DFT results

crystal, system, theory, remark, equilibrium charge state for any Fermi level position in the Si gap [e]
interstitial O near the interface of SiO2 on Si(001) under 1.5% biaxial tension, "0.5 Å into the Si from interface 1, bonded to 2 Si at charge 0", TASK, one site in one model; shallow levels aren't counted; includes a wider rearrangement of the stack; the defect moves or rebonds away from this site, 0.00